Calculated properties

1. VZr2HfN4 [Pmmm, #47]: GAM volume 12 Å³ per atom
2. TaAu5 [C2/m], at 12 GPa: HISS+SOC volume 16 Å³ per atom